Simulation summary

At the r²SCAN+rVV10 level, the AcCuSb2(101) surface [P4/nmm, No. 129] shows a surface energy per unit area of 0.85 J/m2.

At the DFT (r2SCAN) level, the Na2CuSbS4(100) surface [I-4, No. 82] shows a surface energy per unit area of 0.27 J/m2.

At the DFT (r2SCAN) level, the Os4HgSb12(110) surface [Im-3, No. 204] shows a surface energy per unit area of 0.79 J/m2.

At the DFT-PBEsol level, the NaBa2Y3Ag3Te9(110) surface [Cmcm, No. 63] shows a surface energy per unit area of 0.39 J/m2.

At the DFT (r2SCAN) level, the ZnBe8(SeO5)(SeO4)8(100) surface [P1, No. 1] (remark: may be polar) shows a surface energy per unit area of 0.74 J/m2.

According to r²SCAN+rVV10, the YAl3Te6(10-10) surface [P-31c, No. 163] (remark: may be polar) has a surface energy per unit area of 0.37 J/m2.

At the DFT (r2SCAN) level, the Zn2PdO3(116) surface [P4_2/mmc, No. 131] shows a surface energy per unit area of 1.22 J/m2.

According to DFT (r2SCAN), the ordered Na0.5Li0.5MgZnAlTe4(103) surface [P-4, No. 81] has a surface energy per unit area of 0.38 J/m2.

According to DFT (r2SCAN), the (20-1) surface of Co19Si8B4 [C2] has a surface energy per unit area of 2.52 J/m2.

At the DFT (r2SCAN) level, the Lu3Bi(BO3)4(10-11) surface [R3, No. 146] shows a surface energy per unit area of 0.87 J/m2.

According to DFT (r2SCAN), the CaPbMgTe3(10-1) surface [C2/m, No. 12] has a surface energy per unit area of 0.26 J/m2.

According to DFT (r2SCAN), the NiScGa15Sn7O40(021) surface [Pm, No. 6] (spin-restricted) has a surface energy per unit area of 0.98 J/m2.

According to DFT (r2SCAN), the Fe6Ge2P(11-21) surface [P-62m, No. 189] has a surface energy per unit area of 1.25 J/m2.

According to r²SCAN+rVV10, the Zr15Ag2Hg2Sb(211) surface [P4_2/m, No. 84] has a surface energy per unit area of 1.97 J/m2.

At the DFT (r2SCAN) level, a (100)-oriented surface of lautite (CuAsS) shows a surface energy per unit area of 0.46 J/m2.

According to DFT (r2SCAN), the TiHg2(105) surface [I4/mmm, No. 139] has a surface energy per unit area of 0.87 J/m2.

According to DFT (r2SCAN), the Ti6Ru6OsAl(4-3-11) surface [R-3, No. 148] has a surface energy per unit area of 3.12 J/m2.

According to DFT (r2SCAN), the HfNTe(0001) surface [R-3m, No. 166] has a surface energy per unit area of 0.03 J/m2.

At the DFT (r2SCAN) level, the AgAl2(210) surface [Fm-3m, No. 225] shows a surface energy per unit area of 1.00 J/m2.

According to DFT (r2SCAN), the Sr4Zn2Ta2O11(010) surface [Cm, No. 8] (remark: perhaps lowered by a distortion) has a surface energy per unit area of 0.97 J/m2.

At the r²SCAN+rVV10 level, the LaCuBi2(201) surface [P4/nmm, No. 129] shows a surface energy per unit area of 0.91 J/m2.

According to DFT (r2SCAN), the (110) surface of Nb3OsN [Im-3] has a surface energy per unit area of 2.19 J/m2.

At the DFT-PBEsol level, the (311) surface of ZrRuB [Pmma] shows a surface energy per unit area of 2.73 J/m2.

At the r²SCAN+rVV10 level, the 1T-CrSe2(0001) surface shows a surface energy per unit area of 0.27 J/m2.

At the DFT (r2SCAN) level, the TaPt2(001) surface [Cmcm, No. 63] shows a surface energy per unit area of 2.42 J/m2.

According to r²SCAN+rVV10, the (110) surface of Ac2MgHfSe6 [P21/c] has a surface energy per unit area of 0.76 J/m2.

According to DFT (r2SCAN), the (110) surface of Sr4CdSn11O16 [P1] has a surface energy per unit area of 0.46 J/m2.

According to DFT (r2SCAN), the Na2GaF5(010) surface [Cmcm, No. 63] has a surface energy per unit area of 0.39 J/m2.

According to DFT (r2SCAN), the (211) surface of Ti3Os2SnO [Fd-3m] has a surface energy per unit area of 1.81 J/m2.

According to DFT (r2SCAN), the CsYSc2Te4(0001) surface [R-3m, No. 166] has a surface energy per unit area of 0.34 J/m2.

At the DFT (r2SCAN) level, the Bi7As9O24(010) surface [P1, No. 1] shows a surface energy per unit area of 0.08 J/m2.

According to r²SCAN+rVV10, the KYTe2(10-11) surface [R-3m, No. 166] has a surface energy per unit area of 0.55 J/m2.